DFT (PBEsol) run on In12C2P3N in P1 finished: E_f = 0.3 eV per atom
DFT (PBEsol) run on tetragonal Au₂SrZn₂ in P4/nmm, #129 finished: E_f = -0.5 eV per atom
hybrid DFT (HSE06) run on monoclinic Br₃HgRb in C2/m, #12 finished: E_f = -1.2 eV per atom
r2SCAN+D3(BJ) run on Bi4STe4Se in Cm finished: E_f = -0.3 eV per atom
WC run on tetragonal Lu₂NbO₈V in I-4m2, #119 finished: E_f = -3.1 eV per atom
optPBE-vdW run on tetragonal Cu₂O₄Y in I4₁/a, #88 (remark: doubtful: it includes the strain energy of another functional's geometry) finished: E_f = -1.9 eV per atom
DFT (r2SCAN) run on tetragonal Al₂As₂InSb in I-4m2, #119 finished: E_f = -0.4 eV per atom
DFT (r2SCAN) run on hexagonal Ag₃AuBaMg₆ in P-6m2, #187 finished: E_f = -0.3 eV per atom
DFT (r2SCAN) run on tetragonal BCrO₄ in I-4, #82 finished: E_f = -2.0 eV per atom
r2SCAN+SOC run on La8Zn in I4/mmm (remark: doubtful: it includes the strain energy of another functional's geometry) finished: E_f = 0.0 eV per atom
hybrid DFT (HSE06) run on trigonal HfNSc in P3m1, #156 (remark: doubtful: it includes the strain energy of another functional's geometry) finished: E_f = -1.3 eV per atom
PET-OMat-S (machine-learned potential) run on orthorhombic BiNb₂SbZr₂ in Cmcm, #63 finished: E_f = -0.3 eV per atom